Computed values

When an O atom (bonded to 1 In and 2 Ga; 2.68 Å from the defect) at an O vacancy holding one H (charge +1; as H on metal; the missing O was bonded to 1 In and 2 Ga; nearest metals Ga at 1.7 Å, In at 2.0 Å, Ga at 2.6 Å, Ga at 3.3 Å and In at 3.4 Å) in amorphous ternary oxide containing indium and gallium in a mole ratio of 1 to 2 is calculated with r2SCAN meta-GGA (remark: such values missed their lab check; a learned potential made the glass), the quadrupole coupling C_Q of ¹⁷O is 5.01 MHz and the field-gradient asymmetry η is 0.88. We ran LAK on r2SCAN geometries on an O atom (bonded to 3 Ga; 3.14 Å from the defect) at interstitial H (charge +1; as a hydroxyl; nearest metals Ga at 2.3 Å, Zn at 2.4 Å, Ga at 2.5 Å, Ga at 2.5 Å and Zn at 2.6 Å) in amorphous ternary oxide containing gallium and zinc in a mole ratio of 2 to 1 (remark: such values missed their lab check; a learned potential made the glass) and found that its quadrupole coupling C_Q of ¹⁷O is 5.14 MHz.